DFT results

r²SCAN+rVV10 run on short-circuited SrRuO3/PbTiO3/SrRuO3 (001) capacitor with a tetragonal P4mm film and RuO2-terminated electrodes, N = 17 cation planes, PbO-ended film, epitaxially strained cubic perovskite SrRuO3 electrodes, abrupt interfaces, one polar domain, 100% Ca on the outermost cation sites at the top interface, P down, plane 1 at the substituted top interface (remark: not checked against measurements) finished: N(E_F) in cation plane 13 = 4.8e-05 per eV per cation, N(E_F) in cation plane 14 = 0.0013 per eV per cation, N(E_F) in cation plane 15 = 0.0028 per eV per cation, N(E_F) in cation plane 16 = 0.022 per eV per cation, N(E_F) in cation plane 17 = 0.10 per eV per cation
r²SCAN+rVV10 run on tetragonal KNbO3(001) thin film (space group P4mm) with iron (001) top and bottom electrodes shorted together, thickness 17 cation planes, NbO2 on both faces, bcc Fe strained to fit the film, abrupt monodomain, plane 1 at the interface the polarization points away from (remark: not checked against measurements) finished: N(E_F) in cation plane 13 = 0.071 per eV per cation, N(E_F) in cation plane 14 = 0.0019 per eV per cation, N(E_F) in cation plane 15 = 0.15 per eV per cation, N(E_F) in cation plane 16 = 0.0049 per eV per cation, N(E_F) in cation plane 17 = 0.19 per eV per cation